Calculated properties

With scalar-relativistic r2SCAN, we obtain for a pair of neutral P and As atoms in vacuum (lowest electronic state found, the interaction energy over the bare nuclei's repulsion) (remark: not checked against measurements) a screening function (0.2 Å apart) of 0.263, a screening function (0.25 Å apart) of 0.204, a screening function (0.3 Å apart) of 0.159, a screening function (0.35 Å apart) of 0.125, a screening function (0.4 Å apart) of 0.101 and a screening function (0.45 Å apart) of 0.0834.

With scalar-relativistic r2SCAN, we obtain for an isolated pair of neutral Na and I atoms (lowest electronic state found, the interaction energy over the bare nuclei's repulsion) (remark: not checked against measurements) a screening function (1.8 Å apart) of 0.000689, a screening function (2 Å apart) of -6.88e-05 and a screening function (2.2 Å apart) of -0.000556.